Formula & Space group & System & Theory & Remark & Result & experimental value \\
\hline
MgPd₅Te & P4/mmm, #123 & I substituting for Te (I_Te), 1-in-4 replacement & PBEsol & - & substitution energy 1.22 eV & - \\
CuAl2Se4 & P-42m & neutral Al vacancy, 28-atom cell & HSE06 & doubtful: the average over energy may be far from the value at the Fermi level itself, and can even change the other way & density of states within about 0.4 eV of the Fermi level 0.371 states/eV per atom & - \\
CuGeAsS(112̄0) surface & R3m, #160 & film thickness 9.6 Å & HSE06 & - & calculated band gap 0.84 eV & - \\
Mn₄FeNi₅(110) surface & C2/m, #12 & film thickness 7.7 Å & HSE06 & - & work function 3.79 eV & - \\
InSb-IV & Cmcm, #63 & Bi substituting for In (Bi_In) (site 2 of 2), 1-in-12 replacement & r²SCAN & doubtful: this method may have relaxed the cell to another structure than the given one & substitution energy 0.49 eV & - \\
ZnPS₃ & R3̄, #148 & - & DD-r²SCANH & - & calculated widest gap near the Fermi level 3.703 eV; calculated gap between filled and empty levels 3.703 eV & ZnPS3 (C2/m): optical gap = 3.4 eV \\
CrCo₈ & I4/mmm, #139 & - & PBEsol & doubtful & density of states within about 0.4 eV of the Fermi level 1.265 states/eV per atom; spin polarisation near the Fermi level -45.01 %; largest spin moment on one atom 1.610 μB & - \\
SnPbTi₂O₆ & I4mm, #107 & - & WC & doubtful & mean electron effective mass 1.03 electron masses & - \\